Computed values

orthorhombic PtTeSe [Pmn21, No. 31]
functional: r²SCAN
enthalpy of formation: -0.24 eV per atom

NiAgCuAl [Pmmm]
functional: r²SCAN
D(E) averaged from about 0.2 eV below to about 0.2 eV above EF: 0.410 states/eV per atom
average Fermi velocity: 6.148 10⁵ m/s